SrHg2Si2 (Imm2), Al on the Si site (Al_{Si}) (5-fold site), with 25% aluminum and -1.2% equibiaxial strain parallel to (001) in the ordered crystal's frame; r²SCAN; DOS within ~0.4 eV of EF 0.291 states/eV per atom